First-principles data

CoPdSi2 (space group P2_1, monoclinic), biaxial ε∥ = -0.5%, (001) plane | PBE | density of states within about 0.2 eV of the Fermi level 0.437 states/eV per atom | energy relative to the unstrained cell 0.387 meV/atom | mean in-plane stress, positive in tension -0.931 GPa
SnGeSe4 (space group P-3m1, trigonal), uniaxial strain ∥ [0001]: +2.4%, transverse dimensions constant | r2SCAN+D3(BJ) | energy relative to the unstrained cell 0.972 meV/atom | uniaxial stress, positive in tension 0.609 GPa
ZnSiO3 (space group Imm2), +2.4% biaxial strain in the (100) plane, other dimensions held | MACE-MPA-0 (machine-learned potential) | energy relative to the unstrained cell 13.58 meV/atom | mean in-plane stress, positive in tension 9.145 GPa
FeCo2 (space group R3m, rhombohedral), biaxial ε∥ = +1.5%, (10-10) plane | SevenNet-l3i5 (machine-learned potential) | volume 12.0 Å³ per atom